Compound & Symmetry & Case & Functional & Remark & Result \\
\hline
cobalt disilicide (CoSi$_{2}$) & Fm$\bar{3}$m & cleavage fracture on a (111) plane decorated with Ru_Co substitutional defects, fluorite-type structure, 2.05 Ru per nm² or 1 per 4 primitive cells of the plane, neutral cell, cut between atomic planes 1.53 Å apart, with Si outermost on both sides & DFT (r2SCAN) & - & rigid separation energy (at a rigid opening of 2.2 Å) 3.172 J/m²; rigid separation energy (rigidly separated, far apart) 3.352 J/m² \\
a-ZrSiO$_{4}$ & - & one Ar atom, at one cell's bottleneck, in a ring of 5 Zr, 4 Si and 9 O atoms, centred 1.83 Å from the nearest atom of the undisturbed glass, closest contact Ar to O 2.57 Å & rev-vdW-DF2 on r2SCAN+rVV10 geometries & not checked against measurements; a learned potential made the glass; bonds of the glass change & barrier to permeation (highest point of the easiest path through the glass, relative to the free gas) 1.81 eV; barrier to diffusion (highest point of the easiest path through the glass, relative to the lowest site) 1.40 eV \\